Q: What does PBE give for a sheet of SnZnTe2 (remark: without LO-TO splitting)?
A: The highest optical phonon frequency at Γ is 200 1/cm.